Simulation summary

gamma-Ti3O5 (C2/c), Al_O (site 1 of 3), 1 in 20 / r2SCAN+SOC (remark: doubtful: the average over energy may be far from the value at the Fermi level itself, and can even change the other way) / density of states N(E) averaged over approximately E_F ± 0.4 eV: 0.495 states/eV per atom
BeInAlSe4 (I-4), Si_In, 1 in 8 / HSE06 / calculated largest spacing between adjacent energy levels near the Fermi level: 2.339 eV / calculated energy gap between occupied and unoccupied states: 0.000 eV